r2SCAN+U+rVV10 run on monoclinic TlCdMnCl5 [C2/c] finished: m_e* (DOS) = 2.4 mₑ, CB effective density of states at 300 K = 9.1e+19 per cm³, ΔE to next CB (same spin) = 0.16 eV, effective mass (holes) = 3.5 mₑ, valence-band density-of-states effective mass = 4.8 mₑ, hole effective density of states (Nv) at 300 K = 2.6e+20 per cm³